DFT results

[r²SCAN+rVV10] α-cristobalite SiO2(101) with 4.9 single Si-OH groups per nm², reaction O-SiMe2(NMe2)* + H2O2 → O-SiMe(NMe2)(OMe)* + H2O (oxidant's insertion; following O-H* + SiMe2(NMe2)2 → O-SiMe2(NMe2)* + HNMe2; the grafted Si is bonded to one O of the surface), cell cross-section 1.63 nm² parallel to the surface (remark: a structure isn't fully relaxed): Si-O distance at the transition state (a bond that the reaction forms) = 1.84 Å, C-O distance at the transition state (a bond that the reaction forms) = 2.19 Å, H-O distance at the transition state (a bond that the reaction forms) = 2.05 Å, Si-C distance at the transition state (a bond that the reaction breaks) = 2.14 Å, O-O distance at the transition state (a bond that the reaction breaks) = 1.97 Å, O-H distance at the transition state (a bond that the reaction breaks) = 0.97 Å